Q: What does r2SCAN give for a substitutional N impurity at the O site in Sr$_{2}$OBr$_{2}$ (#72) (1 in 6)?
A: The total spin magnetic moment of the cell is 1 μB.

Task: estimate the HSE06 result for InGa$_{2}$As$_{2}$Sb (#44).
Answer: electron effective mass 0.03 mₑ

Q: What does HISS give for the AcScTeO$_{6}$(11-20) surface (#149) (10.7 Å film)?
A: The conduction band minimum below the vacuum level is 3.25 eV.

Q: What does SevenNet-l3i5 (machine-learned potential) give for a substitutional Br impurity at the Te site in stannite Cu$_{2}$HgSiTe$_{4}$ (1 in 16)?
A: The ΔE$_{sub}$ is -0.01 eV.

Q: What does rVV10 give for a sheet of Ge4SSe3 (P21/m) (3 layers)?
A: The electron effective mass is 0.20 mₑ.

Task: estimate the HSE12s result for the Na$_{2}$Fe$_{2}$OSe$_{2}$(100) surface (#139) (10.0 Å film).
Answer: magnetic moment per atom 1.13 μB per atom

Task: estimate the HSE06 result for TiSn3S4Te4 (Cm).
Answer: calculated energy separation between the highest filled and lowest empty states 0.019 eV

Q: What does HSE03+SOC give for a 2D form of GeTe (germanium(II) telluride) (#156) (3 layers)?
A: The calculated band gap E$_{g}$ is 0.37 eV.
In experiments on bulk GeTe (amorphous), the optical gap is 0.5 eV (300 K, photon energy where absorption coefficient is 100 cm-1, optical absorption).

Q: What does PBEsol give for B$_{4}$As$_{3}$P (#215)?
A: The electron effective mass is 0.30 mₑ.

Task: estimate the HISS result for the (11-20) surface of SnGe4Se4Te (R3m) (8.0 Å film).
Answer: VBM depth below vacuum 5.37 eV

Task: estimate the r2SCAN result for a (100) slab of Ag-Cu-Sn compound AgCuSn (#139) (6.2 Å film).
Answer: electron work function 4.37 eV

Q: What does rev-vdW-DF2 give for ZrIr2Cu (P4/mmm)?
A: The density of states within about 0.4 eV of the Fermi energy is 0.707 states/eV per atom.

Task: estimate the SevenNet-0+D3(BJ) (machine-learned potential) result for Sr2Ag2ZrSe4S (Cm).
Answer: E$_{form}$ -1.31 eV per atom

Task: estimate the r2SCAN result for Zr4IrPt3Ga2Al2 (Imm2).
Answer: V/N 17.3 A^3/atom

Task: estimate the r2SCAN-L result for a (110) slab of Hf-Zr-Mo-Zn compound HfZrMoZn (#99) (4.8 Å film).
Answer: electron work function 4.09 eV

Q: What does HSE06 give for the (010) surface of Sc3As2S (Immm) (8.0 Å film)?
A: The electron work function is 3.30 eV.